A Ga atom (neighbours O at 1.88, 1.93, 1.93 and 1.94 Å; H at 1.68 Å; nearest metal Ga at 3.05 Å; 1.68 Å from the defect) at an O vacancy holding one H (charge -1; as H on metal; the missing O was bonded to 1 In, 2 Ga and 1 Zn; nearest metals Zn at 1.9 Å, Ga at 1.9 Å, In at 2.5 Å, Ga at 2.9 Å and Ga at 3.1 Å) in amorphous InGaZnO4 was studied in r²SCAN ΔSCF (remark: not checked against measurements; a learned potential made the glass; it may ionize in a larger cell; metals trap two of the electrons, and in HSE06 such forms are almost never as stable as charge +1; includes a lasting rearrangement of the glass; without the cell's charged background, about 0.2 eV higher per unit of positive charge), where its Ga 2p chemical shift in binding energy, referenced to the average of all Ga sites in the defect-free film equals 0.08 eV.
Within HSE06 on r²SCAN geometries, an In atom (bonded to 5 O at 2.10 to 2.20 Å) in amorphous In2O3 (no defects, quench #6) (remark: such values missed their lab check, which had only other elements; a learned potential made the glass) is found to have a C_Q(¹¹⁵In) of -188 MHz.
Within r²SCAN, Au on N's site in Ta4N3 [I4/mmm] (vacancy-ordered rock-salt structure, the lowest of the inequivalent sites) is found to have a q_Bader(Au) of -1.50 e, an Au magnetic moment of 0 μB, a relaxation volume of 18.8 Å^3, a shortest gold-tantalum distance of 2.47 Å and a shortest gold-nitrogen distance of 3.11 Å.
Within HSE, titanium-site palladium (Pd_{Ti}) in tetragonal barium titanate (remark: the perfect host is probably unstable at 0 K; less sure for a partly filled d or f shell; a charge may not be stable; the host's gap is unsure) is found to have a (1−/0) thermodynamic transition level above the valence band edge of 1.55 eV, a (1−/0) thermodynamic transition level below the conduction band edge of 1.80 eV, a (2−/1−) thermodynamic transition level above the valence band edge of 1.71 eV and a (2−/1−) thermodynamic transition level below the conduction band edge of 1.64 eV.
AlH(CH3)2* dissociation to Al(CH3)2* and H* on the Al/Ni-terminated NiAl(110) surface at a preadsorbed CH3 coverage of 7.5 nm⁻² (in-plane cell area 0.94 nm²) was studied in harmonic transition-state theory on rev-vdW-DF2 (remark: this method missed its lab check on clean surfaces' barriers; the layer has a lower arrangement that the search missed; counts from the reactant's rearranged layer; the top may be too high, as its layer is in a higher form than the reactant's), where its log10 of the unblocked reaction probability per gas-surface encounter at 300 °C (no blocking by the layer) equals -0.2.
Be on Ga's site next to interstitial Li in zinc-blende GaAs [F-43m] (charge 0, C3v symmetry, local vibrational mode: the highest of 4) was studied in r²SCAN (remark: may depend on the cell's size and k-points), where its harmonic vibrational frequency equals 572 cm^-1 and its harmonic frequency with ⁶Li replacing ⁷Li at the defect's Li site equals 575 cm^-1.
Within r²SCAN, Ru-site Hf in amorphous Ru50Ta50 (averaged over the different sites) (remark: this method missed its lab check; a learned potential made the glass; only 1 site gave a value; sites were chosen for an easy hop of the host's atom) is found to have a vacancy-hop activation energy relative to Ru self-diffusion (migration barrier difference minus binding energy) of -0.92 eV.
an unsupported orthorhombic TiO2(100) film (α-PbO2 type, Pbcn, 6 cation layers) (reference cell for hkl: 4.5 × 5.5 × 4.9 Å, adsorbate loading per face: 3 H2O per 27 Å²) was studied in r²SCAN+rVV10 (remark: not checked against measurements; some molecules are loosely bound and turn easily; sensitive to the arrangement of H; the k-mesh can miss a band edge), where its electron affinity from the bulk CBM, averaged over both surfaces equals 4.27 eV.
The vacancy-hydrogen pair (V_{Ge}–H_{i}) in diamond-cubic germanium (at the measured lattice, charge -2, spin 1/2, about Cs symmetry, nucleus: Ge with 3 Ge at 2.47 to 2.54 Å and 1 H at 2.64 Å, with the most spin, mean of 2 alike) was studied in HSE (remark: probably depends on the cell's size; sensitive to the k-mesh), where its integrated spin magnetization in the atom's Voronoi volume equals 0.159 electrons, its site-projected net spin of s character (PAW sphere) equals 0.046 electrons and its integrated p spin density inside the atomic PAW sphere equals 0.065 electrons.
Within LAK on r²SCAN geometries, an In atom (bonded to 5 O and 1 H; to 6 O without the defect; 2.00 Å from the defect) at an O vacancy holding one H (charge +1; as H on metal; the missing O was bonded to 3 In and 1 Zn; nearest metals Zn at 1.9 Å, In at 2.1 Å, In at 2.2 Å, In at 2.8 Å and Zn at 3.0 Å) in amorphous In-Ga-Zn oxide (In:Ga:Zn = 5:1:3) (remark: such values missed their lab check, which had only other elements; a learned potential made the glass) is found to have a C_Q(¹¹⁵In) of 130 MHz.
Ca on Hf's site next to N on O's site in monoclinic HfO2 [P21/c] (charge 0, spin 1/2, on the O site with 3 Hf at a mean 2.08 Å, about C1 symmetry, nucleus: Ca with 6 O at 2.18 to 2.38 Å and 1 N at 2.43 Å, part of the defect, 2.43 Å from the atom with the most spin) was studied in HSE (remark: the isotropic part lacks core polarization), where its smallest-magnitude principal value of the ⁴³Ca hyperfine tensor equals 1.03 MHz, its ⁴³Ca principal hyperfine constant A_2 (middle in magnitude) equals 1.19 MHz and its Ca-43 hyperfine principal value with the largest modulus equals -3.98 MHz.
Vacancy-mediated migration of tin in Al3Ni2 [No. 164] (replacing aluminum, with an aluminum-site vacancy as its partner) was studied in optB86b-vdW on r²SCAN geometries (remark: not checked against measurements; an upper bound; activation energies built on it missed their lab check), where its migration barrier within the (001) plane equals 1.16 eV, its E_m (3D), upper bound equals 1.65 eV and its maximum saddle-point energy of the dopant-moving jumps, with the lowest dopant–vacancy pair as zero equals 0.78 eV.
Within HSE, the lanthanum-zirconium pair (La_{Al}–Zr_{Al}) in sapphire (alumina) (charge -1, spin 1, about C1 symmetry, nucleus: La with 8 O at 2.16 to 3.06 Å, part of the defect, 2.79 Å from the atom with the most spin) (remark: hardly checked against measurements for such a metal; the orbital term is left out, and may be large; the isotropic part lacks core polarization) is found to have a smallest-magnitude principal value of the ¹³⁹La hyperfine tensor of 31.8 MHz, a middle eigenvalue of the ¹³⁹La hyperfine interaction tensor (ordered by absolute value) of 34.7 MHz and a principal ¹³⁹La hyperfine coupling of largest magnitude of 71.9 MHz.
One impact of a neutral 25 eV Ar atom on a-SiO2 with an areal Si-CH3 density of 4.1 per nm² (normal incidence, aimed at a point 0.1 Å from the middle of the widest gap between the top atoms, trajectory passing 1.83 Å from an O atom 1.7 Å below the top and 1.53 Å from an O atom 2.5 Å below the top, slab at 0 K, depth measured down from the host's highest atom, negative above it) was studied in r²SCAN molecular dynamics (remark: the total energy wasn't well conserved; one trajectory, not a mean; a learned potential made the glass), where its increase in potential energy at t = 38.8 fs equals 7.76 eV, its increase in potential energy at t = 44.8 fs equals 11.81 eV, its increase in potential energy at t = 127.3 fs equals 13.10 eV, its increase in potential energy at t = 286.3 fs equals 9.47 eV, its increase in potential energy at t = 467.8 fs equals 5.40 eV and its increase in potential energy at t = 637.3 fs equals 3.72 eV.
Within r²SCAN on PBEsol geometries, amorphous Ti48Al12N40 (melt-quenched) (remark: a learned potential made the glass) is found to have a density of states at the Fermi level of 0.47 states/(eV atom).
Within r²SCAN+rVV10, one Co atom adsorbed on two Cu monolayers grown pseudomorphically on Ir(111) (remark: the added element's arrangement is assumed) is found to have a d_min(adatom–Cu) at the saddle point of the lowest-energy hopping path of 2.32 Å, a saddle-point height over the outermost atom of the clean surface, lowest-energy hopping path of 1.65 Å, a Bader charge at the saddle point for the most favorable hop of 0.12 e and a magnitude of the Hirshfeld atomic spin population N↑ − N↓ of the adatom at the easiest hop's saddle point of 2.15 μB.